First-principles data

Sr3PbO4 (space group Amm2, No. 38); rVV10; me* 0.60 m_e
InAlSb2 (space group R3m), on the lattice of InGaSb2; DFT-HSE06; calculated electronic band gap 1.04 eV
Ba2PtH4 (space group I4/mmm, No. 139); DFT-r2SCAN; ΔHf -0.70 eV atom⁻¹
GaAl3SbAs3 (space group R3m, No. 160), -3.6% uniaxial deformation along [1-100], cell otherwise fixed; SCAN+rVV10; elastic strain energy 13.81 meV per atom; uniaxial stress (tension positive) -5.212 GPa
PdAuCu (space group I4mm, No. 107), in the unit cell of PdAuAg; DFT-r2SCAN; room-temperature resistivity 5.1 μΩ cm
SrNi2F6 (space group P-31m); DFT-HSE06 (remark: doubtful); me* 6.50 m_e
tetragonal GeO2, +3.6% shear deformation between [001] and [100]; MACE-MPA-0 (machine-learned potential); elastic strain energy 5.435 meV per atom; shear component of the stress tensor 4.952 GPa
Hf3NbC2N2 (space group Cmmm, No. 65); DFT-PBEsol; bulk modulus B 279 GPa
MoF2Cl2 (space group P2/c, No. 13), at a pressure of 4.5 GPa; DFT-PBEsol; calculated electronic band gap 0.00 eV
NiIn4 (space group Pm-3m, No. 221); PET-OMat-S (machine-learned potential); lowest optical-branch frequency at the BZ center (negative for an imaginary mode) 32.62 cm-1
FrAgCu2Se2 (space group C2/m); PBE0; calculated electronic band gap 3.36 eV
Hg3Zn2Te5 (space group I-4m2), +1.2% uniaxial strain along [001]; DFT-r2SCAN; calculated electronic band gap 0.21 eV